At the DFT (r2SCAN) level, trigonal AlCaAsS (space group P3m1, no. 156) shows a magnetization M of 0.00 μ_B/atom.
According to r²SCAN+rVV10, monoclinic copper niobium nitride (CuNbN2) (space group C2/m, no. 12) has a magnetization M of 0.00 μ_B/atom.
At the DFT (r2SCAN) level, rhombohedral potassium copper antimonide (K5CuSb2) (space group R-3m, no. 166) shows a magnetization M of 0.00 μ_B/atom.
According to DFT-PBE, LiRuAl2 (space group Fm-3m) has a magnetization M of 0.00 μ_B/atom.
According to DFT (r2SCAN), monoclinic Zn2As2O7 (space group C2/m, no. 12) has a magnetization M of 0.00 μ_B/atom.
According to DFT (r2SCAN), Na4HgPdF8 (space group Cmmm) has a magnetization M of 0.00 μ_B/atom.
According to r²SCAN+U, triclinic CoSrSiO5 (space group P-1, no. 2) has a magnetization M of 0.12 μ_B/atom.
According to DFT-PBE, hexagonal GdPdIn intermetallic (space group P-62m, no. 189) has a magnetization M of 0.00 μ_B/atom.
According to DFT (r2SCAN), orthorhombic NbMo3 intermetallic (space group Immm, no. 71) has a magnetization M of 0.00 μ_B/atom.
According to DFT (r2SCAN), orthorhombic barium yttrium copper oxide (BaYCu2O5) (space group Cmcm, no. 63) has a magnetization M of 0.00 μ_B/atom.
At the DFT (r2SCAN) level, orthorhombic mercury chromium oxide (HgCrO4) (space group Cmcm, no. 63) shows a magnetization M of 0.00 μ_B/atom.
According to DFT (r2SCAN), orthorhombic CsAuHg intermetallic (space group Cmcm, no. 63) has a magnetization M of 0.00 μ_B/atom.
At the DFT (r2SCAN) level, rhombohedral Ti2Pt6Al7 intermetallic (space group R-3, no. 148) shows a magnetization M of 0.00 μ_B/atom.
According to r²SCAN+rVV10, trigonal GeSbI2 (space group P-3m1, no. 164) has a magnetization M of 0.00 μ_B/atom.
At the HSE06+D3 level, nadorite (PbSbO2Cl) shows a magnetization M of 0.00 μ_B/atom.
According to r²SCAN+rVV10, orthorhombic CoO2H (space group P212121, no. 19) has a magnetization M of 0.00 μ_B/atom.